With r2SCAN+rVV10, we obtain for La6CSb2 (Fm-3m) an energy above hull (E_hull) of 92 meV per atom, a cohesive energy of 5.01 eV per atom, a density of states at the Fermi level of 0.99 per eV per atom, an unrenormalized Sommerfeld coefficient γ_0 of 21.06 mJ/(mol K²) and a formation energy with SOC of -0.708 eV per atom.